LAK with a full core hole on r2SCAN geometries run on a-GaZnO (Ga:Zn = 1:1), O atom (neighbours Ga at 1.85 Å (which has 4 O), Ga at 1.92 Å (4 O), Ga at 2.01 Å (5 O), Zn at 2.22 Å (4 O); 2.58 Å from the defect) at an O vacancy (charge +2; the missing O was bonded to 1 Ga and 3 Zn; nearest metals Ga at 2.1 Å, Zn at 2.2 Å, Zn at 2.2 Å, Zn at 2.2 Å and Ga at 3.0 Å), 1 eV broadening, energy scale calibrated to ZnO's measured peak (remark: such values missed their lab check; a learned potential made the glass; includes a lasting rearrangement of the glass) finished: onset of the O K-edge absorption (where the cross-section reaches 0.25 Mb) = 533.14 eV, centroid of the O K-edge absorption (over 528 to 548 eV) = 538.90 eV, peak energy of the O K-edge absorption (1st of 3 peaks) = 535.2 eV, peak energy of the O K-edge absorption (2nd of 3 peaks) = 537.2 eV, peak energy of the O K-edge absorption (3rd of 3 peaks) = 538.8 eV